DFT results

| compound | case | functional | remark | result |
|---|---|---|---|---|
| α-cristobalite SiO2(101) bearing 4.9 Si-H bonds per nm² | C atom (in C2H5O2; bonded to H, 2 O and C) of reacted acetic acid (turned into C2H5O2 (with H from the slab, on Si)), coverage 0.61 per nm² | HSE06 ΔSCF on r²SCAN+rVV10 geometries | not checked against measurements; other products may be lower | ΔBE(C 1s) vs. C bonded to 2 O and C in AcOH(g) -1.84 eV |
| hydroxylated monoclinic HfO2(-111), with 2.3 terminal OH and 2.3 bridging OH per nm² | C atom (in C8H19N2OW; bonded to 3 H and C; one of 6 alike) of the adsorbed product of the step O-W(NtBu)2(NMe2)* + H2O → O-W(NtBu)2(OH)* + HNMe2 (earlier: W(NtBu)2(NMe2)2 binds at O-H and loses NMe2 as HNMe2), coverage 0.76 per nm² | PBEsol ΔSCF on r²SCAN+rVV10 geometries | not checked against measurements; the product may have lower forms | core-level C 1s binding-energy shift (relative to C bonded to 3 H and C in gaseous W(NtBu)2(NMe2)2) -0.12 eV |
| (0001)-oriented α-Al2O3 with its surface hydroxylated to 15.3 bridging OH per nm² | C atom (bonded to 3 H and O; one of 4 alike) of intact adsorbed Ti(OMe)4, coverage 0.73 per nm² | PBEsol ΔSCF on r²SCAN+rVV10 geometries | not checked against measurements | core-level C 1s binding-energy shift (relative to C bonded to 3 H and O in gaseous Ti(OMe)4) -0.92 eV |